{"compound": "Fe5In", "space_group": "Cmmm", "method": "r2SCAN meta-GGA", "calculated band gap [eV]": 0.00}
{"compound": "B19 PdTi", "system": "under uniaxial strain of -3.6% in the [100] direction", "method": "vdW-DF-cx", "calculated band gap [eV]": 0.00}
{"compound": "Ba2MnB2O6", "space_group": "C2/m", "system": "spins alternating (010) planes", "method": "r2SCAN meta-GGA", "calculated band gap [eV]": 3.19}
{"compound": "Al₂Sc₃Y₃N₈", "space_group": "R3m", "system": "+1.5% axial strain along [1-100] at fixed cross-section", "method": "HISS", "calculated band gap [eV]": 1.60}
{"compound": "Al₃NiCo₂", "space_group": "P4/mmm", "method": "DFT (PBEsol)", "calculated band gap [eV]": 0.00}
{"compound": "TiHfO₄", "space_group": "P-4m2", "method": "GW (G0W0@PBE)", "calculated band gap [eV]": 3.95, "observed": "TiHfO4 (orthorhombic, Pbcn): optical gap = 3.42 eV (nanostructure, nanocrystalline sputtered film, allowed indirect transition, optical transmission)"}
{"compound": "ZnMg₄S₅", "space_group": "R3m", "system": "+1.5% axial strain along [11-20] at fixed cross-section", "method": "GW (G0W0@r2SCAN)", "calculated band gap [eV]": 4.36}
{"compound": "AlNi₂Ti", "space_group": "Fm-3m", "system": "-1.6% (001) biaxial strain", "method": "r2SCAN meta-GGA", "calculated band gap [eV]": 0.00, "observed": "unstrained AlNi2Ti (Heusler, Fm-3m): band gap = 0 eV (a metal, no gap)"}
{"compound": "AlGaRh₂Fe₂Ti₂", "space_group": "P-4m2", "system": "under +4.5% shear between [100] and [001]", "method": "HSE06 hybrid DFT", "calculated band gap [eV]": 0.90}
{"compound": "IrTe6Br3", "space_group": "R-3c", "method": "HSE06@PBE", "calculated band gap [eV]": 1.57}
{"compound": "Ca2YSe3", "space_group": "P-3m1", "method": "HISS", "calculated band gap [eV]": 0.00}
{"compound": "SnNb₂Ba₃O₉", "space_group": "P-3m1", "system": "+1% (10-10) biaxial strain", "method": "DFT (PBEsol)", "calculated band gap [eV]": 0.00}